DFT results

PtZn2In (I-4m2, No. 119), cell parameters taken from PtAu2In; PBEsol; electronic DOS in a window of about ±0.2 eV centered on the Fermi energy: 0.318 states/eV per atom; average band velocity magnitude at EF: 7.869 10⁵ m/s; isotropically averaged Drude plasma energy: 5.993 eV; bare in-plane plasma frequency ωp,ab: 6.616 eV; c-axis unscreened plasma energy: 4.494 eV; direction-averaged ρλ: 14.77 10⁻¹⁶ Ω m²
VNi5 (C2/m, No. 12), ε = +1.5% along [001], all other strain components zero; HSE06; electronic DOS in a window of about ±0.2 eV centered on the Fermi energy: 0.522 states/eV per atom; strain energy: 2.470 meV/atom; tension-positive uniaxial stress: 4.933 GPa
CuAlSn2O6 (R3, No. 146), at 8 GPa; LDA; electronic DOS in a window of about ±0.2 eV centered on the Fermi energy: 0.674 states/eV per atom
ZrGa2 (Cmcm, No. 63); r2SCAN; electronic DOS in a window of about ±0.2 eV centered on the Fermi energy: 0.531 states/eV per atom
Ti2RuPdGa2 (P-6m2, No. 187), at 12 GPa; PBEsol; electronic DOS in a window of about ±0.2 eV centered on the Fermi energy: 0.548 states/eV per atom
CaFe2Al3 (P4/mmm, No. 123); PBEsol (remark: doubtful: it relaxed to a cell whose proportions differ from the given one's by over 8%); electronic DOS in a window of about ±0.2 eV centered on the Fermi energy: 0.905 states/eV per atom; spin polarization near the Fermi level: -55.77 %; max. atomic spin moment ms: 0.580 Bohr magnetons
Ag2RuBr6 (Fm-3m, No. 225); PBEsol (remark: not the ground state); electronic DOS in a window of about ±0.2 eV centered on the Fermi energy: 0.546 states/eV per atom; spin polarization near the Fermi level: -36.77 %; max. atomic spin moment ms: 1.133 Bohr magnetons
Y3N2 (P-3m1, No. 164); HSEsol+SOC; electronic DOS in a window of about ±0.2 eV centered on the Fermi energy: 0.240 states/eV per atom